Simulation summary

Q: What does r²SCAN give for interstitial F next to interstitial F in diamond-cubic Ge [Fd-3m] (at the measured lattice, charge 0, C2h symmetry, local vibrational mode: the 3rd highest of 4, shared by the defect's F and F) (remark: the cell may be too small)?
A: The harmonic vibrational frequency is 338 cm⁻¹ and the vibrational wavenumber in the harmonic approximation using a cell with 64 sites and a single k point is 342 cm⁻¹.

Q: What does DD-RSH-CAM give for a cobalt substitutional on yttrium (CoY) in Al₅O₁₂Y₃ garnet (remark: less sure for a partly filled d or f shell; the host's gap may be too wide; this method missed its lab check)?
A: The charge-state transition level (+1/0) referenced to the VBM is 2.17 eV, the charge-state transition level (+1/0) under the CBM is 5.91 eV, the charge-state transition level (0/-1) referenced to the VBM is 2.76 eV and the charge-state transition level (0/-1) under the CBM is 5.32 eV.